Computed values

[r2SCAN-L] HfTi3Si2C6 in P3m1, +0.75% biaxial strain in the (0001) plane: E_strained − E_unstrained = 1.337 meV per atom, average in-plane stress (tensile positive) = 2.435 GPa
[PBEsol] tetragonal bismuth oxyselenide (Bi2O2Se) in #139, +1% uniaxial strain along [100], other dimensions held: E_strained − E_unstrained = 0.916 meV per atom, uniaxial tensile stress (negative in compression) = 1.600 GPa